[r2SCAN] hexagonal LiPt4InBi3 (space group P-6m2): modulus of rigidity = 32 GPa, Young modulus = 88 GPa
[r2SCAN+rVV10] LiZr2RhIrCuSn2 (space group P-4m2): net spin moment = 0.00 μB per atom
[r2SCAN] tetragonal Nb4VC5(001) slab (space group I4/m): WF = 3.76 eV
[a fit to the RPA's screening (on r2SCAN's bands)] orthorhombic Zn2BeTe3 (space group Cmc21): screening parameter μ = 1.19 Å⁻¹
[r2SCAN+rVV10] orthorhombic Mg3Te2I2 (space group Pmn21) (remark: without LO-TO splitting): highest optical phonon frequency at Γ = 323 cm^-1
[r2SCAN+rVV10] rhombohedral MgGe4Se5 (space group R-3m): net spin moment = 0.00 μB per atom
[r2SCAN] Ni8AlGe3 (space group Pm), (100) surface, no spin: surface energy σ = 1.72 J m-2
[r2SCAN] PbP (space group I4mm), (112) surface (remark: perhaps lowered by a distortion): surface energy σ = 0.35 J m-2
[DD-r2SCANH with spin-orbit coupling] ReAlSi (space group I4mm): calculated band gap = 0.54 eV
[r2SCAN] monoclinic ordered Ba0.5Ca0.5N2 (space group C2/m): bulk modulus K = 70 GPa
[r2SCAN+rVV10, with independent particles] trigonal AgIr2Te4 (space group P-3m1): thin-film extinction coefficient (k) at λ = 365 nm = 2.15, film refractive index at 365 nm = 2.23
[r2SCAN+rVV10] rhombohedral H2Xe (space group R-3m), non-spin-polarized: ρ_calc = 3.04 g/cc, cohesive energy = 0.20 eV/atom